Simulation summary

Formula & Space group & Method & Volume per atom [Å³ per atom] \\
\hline
NaTb$_{2}$Mg$_{2}$Zr$_{4}$B$_{10}$ & P$\bar{3}$m1 & r2SCAN+rVV10 & 13.8 \\